At the PET-OMAD-S (machine-learned potential) level, Hg2SSe [P3m1] shows a lowest zone-centre optic mode frequency (negative when imaginary) of 19.63 cm⁻¹. According to PET-OMat-S (machine-learned potential), MgCd2HgS4 [P3m1] has a lowest zone-centre optic mode frequency (negative when imaginary) of 25.71 cm⁻¹. At the PET-OMat-S (machine-learned potential) level, Pd2Si [I4/mmm] (remark: doubtful) shows a lowest zone-centre optic mode frequency (negative when imaginary) of 184.7 cm⁻¹. According to optB88-vdW, OsSi [Pm-3m] (+4.5% shear strain between [110] and [001]) has a lowest zone-centre optic mode frequency (negative when imaginary) of 177.8 cm⁻¹. At the PET-OMat-S+D3(BJ) (machine-learned potential) level, W2MoSi6 [C222] shows a lowest zone-centre optic mode frequency (negative when imaginary) of 147.7 cm⁻¹. At the DFT (PBE) level, MoRh [R-3m] shows a lowest zone-centre optic mode frequency (negative when imaginary) of 107.9 cm⁻¹. According to DFT-LDA, Al2Ru [Fm-3m] has a lowest zone-centre optic mode frequency (negative when imaginary) of 269.5 cm⁻¹. At the PET-OMAD-S (machine-learned potential) level, HfTaN2 [P-6m2] (+1.5% [0001] uniaxial strain, lateral dimensions fixed) shows a lowest zone-centre optic mode frequency (negative when imaginary) of 107.0 cm⁻¹. At the DFT (PBE) level, PbSrGe2O6 [P4/mmm] shows a lowest zone-centre optic mode frequency (negative when imaginary) of 47.46 cm⁻¹. According to PBE+D3(BJ), GaAlAsSb [R3m] has a lowest zone-centre optic mode frequency (negative when imaginary) of 52.14 cm⁻¹. At the r2SCAN meta-GGA level, NaTiAs [P4/nmm] shows a lowest zone-centre optic mode frequency (negative when imaginary) of 123.7 cm⁻¹. According to PET-OMat-S+D3(BJ) (machine-learned potential), ordered GaSe0.75S0.25 [P3m1] has a lowest zone-centre optic mode frequency (negative when imaginary) of 19.52 cm⁻¹.